{"formula": "NbMoSeTe3", "sg": "P3m1", "case": "ε_biax = -3% in the (0001) plane", "xc": "r2SCAN", "N(E) within ~0.2 eV of EF [states/eV per atom]": 0.303, "near-EF spin polarization [%]": -14.63, "maximum spin magnetic moment on a single atom [Bohr magnetons]": 0.508}
{"formula": "HfFeIrIn", "sg": "F-43m", "case": "ε_biax = -2.4% in the (110) plane", "xc": "OFR2", "N(E) within ~0.2 eV of EF [states/eV per atom]": 0.206, "average vF [10⁵ m/s]": 2.296, "strain energy Es [meV per atom]": 24.25, "avg. in-plane stress (+ = tension) [GPa]": -10.61}